DFT results

formula	space group	case	method	remark	result	experimental value
AlNbO4	Pnc2	(010) surface, 4.6 Å film	r2SCAN	-	theoretical Eg (direct) 4.375 eV	-
orthorhombic Ge1 O4 Pb1 Sr1	P212121	O-site F (F_O) (site 1 of 4), 1 of 16 replaced	PBEsol+D3(BJ)	doubtful: it includes the strain energy of another functional's geometry	energy of substitution 0.56 eV	-
cubic boron phosphide	-	(110) slab, 8.0 Å slab	HSE06	-	ionization potential 6.18 eV	-
tetragonal ordered Hf0.5Zr0.5O2	P-421m	neutral vacancy on the Zr sublattice (V_Zr), cell size N_atoms = 24	r2SCAN	-	net spin magnetization integrated over the cell 2 μ_B; largest on-site spin moment 0.630 μ_B	-
ZnS	R3m	neutral Zn vacancy (site 1 of 4), 32-atom cell	PBEsol	-	theoretical largest eigenvalue gap in the neighborhood of the Fermi level 2.137 eV; theoretical HOMO-LUMO gap 0.000 eV	undoped ZnS (phase not stated): band gap 3.8 eV (direct)
monoclinic ordered Hf0.6Zr0.4N	C2/m	N-site C (C_N) (next to 6 Hf), 1 of 15 replaced	PBE	-	a-axis length 5.597 Å; b lattice parameter 3.238 Å; unit-cell parameter c 13.33 Å; average distance from the impurity site to the 6 nearest atoms 2.260 Å; volume change per atom 0.520 %	-
monoclinic C1 Ge2 O1 S1	Cc	-	MACE-MPA-0 (machine-learned potential)	-	average volume per atom 17.8 A^3/atom	-
diamond cubic silicon	Fd-3m	(110) slab, H-terminated 3.8 Å slab	LDA	-	theoretical Eg (direct) 2.032 eV	bulk Si (Fd-3m): smallest direct gap 3.5 eV (single crystal, approximate)
B2 IrAl	-	(110) slab, 6.3 Å slab	PBE	-	density of states within about 0.2 eV of the Fermi energy 0.502 states/eV per atom	-
FeNi2Zn	Pmmm	(110) surface, 6.1 Å film	PBEsol	-	total magnetic moment per atom 0.92 Bohr magnetons per atom	-
rhombohedral ordered Sn0.5Ge0.25Si0.25	R-3m	-	GFN1-xTB (tight binding)	-	Hill shear modulus 17.38 GPa; Young's modulus E in the Hill approximation 46.84 GPa; elastic tensor component C11 68.34 GPa; elastic tensor component C12 36.00 GPa; elastic tensor component C13 39.19 GPa; elastic tensor component C33 103.7 GPa	-
cubic C3 Ge1 Si4	P-43m	-	PBE	-	density of states within about 0.4 eV of the Fermi energy 0.122 states/eV per atom	-
wurtzite aluminum antimonide	P63mc	(11-20) slab, 4.4 Å slab	r2SCAN	-	mean nearest-neighbour (NN) spacing 2.618 Å; film thickness measured between the outermost atomic centers 2.682 Å; shortest interatomic distance d_min 2.618 Å	-
monoclinic Nb1 S4 Se2 W2	Cm	S-site I (I_S) (site 3 of 4), 1 of 12 replaced	r2SCAN	doubtful: it includes the strain energy of another functional's geometry	energy of substitution 1.12 eV	-
cubic ordered Cs0.75K0.25Cl	Im-3m	-	PBE	-	direction-averaged optical dielectric constant 2.693; static refractive index n(0) averaged over directions 1.641; extraordinary minus ordinary refractive index 0.000	-
zircon-type BNbO4	-	(110) slab, 6.5 Å slab	WC	-	surface formation energy 1.58 J m-2	-